Computed values

Within DFT-HSE06, Ti3PSe3 (space group I4132) is found to have a calculated least direct gap of 0.36 eV, a calculated band gap with spin-orbit coupling of 0.18 eV and a calculated least direct gap with spin-orbit coupling of 0.36 eV.

Within r²SCAN+rVV10, Bi2SnS4 (space group Pnma) is found to have a field gradient Vzz (Sn) of -11.8 ×10²¹ V/m² and a field gradient's asymmetry (Sn) of 0.01.

Within DFT-r2SCAN, La5 Li1 N10 O1 Si4 (space group P1) is found to have a formation energy of -1.7 eV/atom.

Al1 Ni1 Zr2 (space group P-1) was studied in DFT-r2SCAN, where its elastic constant (C44) equals 61.9 GPa, its elastic constant (C55) equals 48.4 GPa, its elastic constant (C66) equals 20.9 GPa, its elastic constant (C14) equals 23.3 GPa, its elastic constant (C15) equals 7.1 GPa and its elastic constant (C16) equals 1.2 GPa.

CuV2(P2O7)2 (space group P21/c) was studied in r²SCAN+U, where its electrons per atom (filled shells, O 2p) equals 5.0 and its band centre from the valence band top (filled shells, O 2p) equals -4.80 eV.

Ca2 Ni1 Ru1 Sn4 (space group Amm2) was studied in DFT-r2SCAN, where its permittivity at 633 nm (ε1) equals 4.0 and its permittivity at 633 nm (ε2) equals 15.

As12 Ba14 Sn3 (space group R3) was studied in r²SCAN+rVV10, where its gap slope with pressure equals 20.4 meV/GPa, its calculated gap slope with log volume equals -0.73 eV, its calculated least direct gap slope with log volume equals -0.48 eV and its hydrostatic bulk modulus equals 35.9 GPa.

Within DFT-r2SCAN, Ga2 La2 Sr1 (space group P4/mbm) is found to have a largest spin moment within a sphere of 0.10 μB.

Cu1 Ga1 Nb1 Zn1 (space group Pmmm) was studied in DFT-r2SCAN, where its colour CIELAB (L*) equals 70, its colour CIELAB (a*) equals 0.00, its colour CIELAB (b*) equals -3 and its colour CIELAB (C*) equals 3.

Sr3MgNb2O9 (space group P-3m1) was studied in DFT-r2SCAN, where its bulk modulus equals 151 GPa.

Ag3 Cl7 Tc1 (space group Cm) was studied in r²SCAN+rVV10 shifted to the HSE06 gap, where its refractive index at long wavelengths equals 2.22, its electronic permittivity equals 4.94, its refractive index at 589 nm equals 2.61, its birefringence at long wavelengths equals 0.036, its birefringence at 589 nm equals 0.281 and its onset of direct absorption at 1 per μm equals 2.17 eV.

Ru-99 Moessbauer spectrometry of Ru1 Sc8 Sn2 (space group Immm) was studied in DFT-r2SCAN, where its isomer shift against Ru metal (Ru) equals 0.15 mm/s, its quadrupole coupling (Ru) equals -1.07 mm/s, its field gradient Vzz (Ru) equals -13.8 ×10²¹ V/m² and its field gradient's asymmetry (Ru) equals 0.29.